{"compound": "Cu3AsS4", "space_group": "Pmn2_1, #31", "system": "Sn_Cu (site 2 of 2), 1 out of 12", "method": "GGA-PBEsol", "a [Å]": 7.480, "unit cell dimension b [Å]": 6.432, "unit cell dimension c [Å]": 6.175, "doped-site bond distance d_avg, averaged over the 4 nearest neighbours [Å]": 2.424, "relative change in mean atomic volume [%]": 4.858}
{"compound": "Gd2SCl4", "space_group": "C2/c", "system": "(001) surface, 10.3 Å film", "method": "HISS", "net spin moment [μB per atom]": 2.00}
{"compound": "Zn2MoHf2", "space_group": "Cmmm, #65", "system": "W_Mo, 1 out of 7", "method": "rev-vdW-DF2", "D(E) averaged from about 0.4 eV below to about 0.4 eV above EF [states/eV per atom]": 0.762}
{"compound": "diamond-cubic Ge", "space_group": "Fd-3m", "method": "GGA-PBEsol", "D(E) averaged from about 0.4 eV below to about 0.4 eV above EF [states/eV per atom]": 0.042}
{"compound": "Sn7SiGe8", "space_group": "Cm, #8", "system": "neutral Va_Ge (site 5 of 8), 48-atom supercell, referenced to the pure elements", "method": "r2SCAN meta-GGA", "remark": "doubtful: a label or description may not fit the structure that was computed", "energy of formation [eV]": 0.50}
{"compound": "UGe3", "space_group": "Pm-3m", "system": "(111) surface, 7.2 Å film", "method": "r²SCAN+SOC", "surface energy σ [J m-2]": 1.18}
{"compound": "RaBa3F8", "space_group": "Pm-3m, #221", "method": "HSE06 hybrid DFT", "bulk elastic modulus [GPa]": 56}
{"compound": "HgP2", "space_group": "Cm", "system": "(11-20) surface, 10.0 Å film", "method": "HSE06 hybrid DFT", "remark": "doubtful: it includes the strain energy of another functional's geometry", "surface energy σ [J m-2]": 0.39}
{"compound": "Sr2SnO4", "space_group": "P42/ncm", "system": "Ir substituting for Sr, 1 in 8", "method": "HSE06 hybrid DFT", "calculated energy of the lowest unoccupied state relative to the highest occupied state [eV]": 1.855, "net spin magnetisation per cell [Bohr magnetons]": 1, "highest spin magnetic moment among all atomic sites [Bohr magnetons]": 0.485}
{"compound": "Pt3Se4", "space_group": "I4_1/amd, #141", "system": "Sb_Pt (6-fold site), 1 out of 12", "method": "DFT-LDA", "remark": "doubtful: it includes the strain energy of another functional's geometry", "ΔE_sub [eV]": 1.12}
{"compound": "ZnSbI", "space_group": "Cmcm, #63", "system": "sheet, number of layers: 1", "method": "r²SCAN+D3(BJ)", "ionisation energy [eV]": 5.01}
{"compound": "Ga7N3Sb3As", "space_group": "P1", "method": "r2SCAN meta-GGA", "mixing energy relative to Ga7N3As4 and Ga7N3Sb4 in the R3 structure [meV atom⁻¹]": 13.53}